AM05 gives a neutral missing Ba atom in Ba$_{3}$Cr$_{2}$S$_{6}$ in R$\bar{3}$c (44-atom supercell, referenced to the pure elements) (remark: not the ground state; doubtful: it includes the strain energy of another functional's geometry) a defect formation energy of 5.25 eV.
GGA-PBEsol gives the ZrTa$_{2}$NbN$_{4}$(11$\bar{2}$0) surface in P$\bar{6}$m2 (film 7.5 angstroms in thickness) a work function of 4.02 eV.
HISS predicts that the Pb$_{3}$CdSeTe$_{3}$(010) surface in Amm2 (film 8.8 angstroms in thickness) has a calculated bandgap of 1.65 eV.
HSE predicts that Zr$_{2}$Se in P6$_{3}$/mmc has a N(E) within ~0.2 eV of E$_{F}$ of 0.414 states/eV per atom.
HSE predicts that ordered Ba$_{0.75}$Sr$_{0.25}$ in C2/m (remark: doubtful: it includes the strain energy of another functional's geometry) has an enthalpy of formation of 0.01 eV per atom.
DFT-LDA gives an atomically thin sheet of CuP$_{2}$BiSe$_{6}$ in R$\bar{3}$ (thickness 1 layer) (remark: doubtful) an EA of 4.65 eV.
r2SCAN+rVV10 predicts that FrNiBr$_{3}$ in P6$_{3}$/mmc has a calculated largest energy gap near the Fermi level of 1.915 eV and a calculated E$_{gap}$ (HOMO-LUMO) of 1.915 eV.
HISS predicts that CdI$_{2}$ in R$\bar{3}$m has an effective mass of electrons of 0.57 m₀.